Computed values

Within r²SCAN, Al substituting for Si (next to 4 C) in Si2CGe in P-4m2 (12.5% Al) is found to have a DOS within ~0.4 eV of EF of 0.126 states/eV per atom.
Within r²SCAN, neutral Si on the Ni site (Si_Ni) in orthorhombic CoNiGeSi in Pmn21 (32-atom cell) is found to have a DOS within ~0.4 eV of EF of 0.332 states/eV per atom.
S-site As (As_S) (site 4 of 4) in hexagonal TaW2MoS8 in P-6m2 (1 in 24) was studied in vdW-DF2, where its DOS within ~0.4 eV of EF equals 0.210 states/eV per atom.
Ag-site Cd (Cd_Ag) (site 2 of 3) in trigonal AuAg5 in P-3m1 (1 in 20) was studied in GGA-PBEsol, where its DOS within ~0.4 eV of EF equals 0.256 states/eV per atom.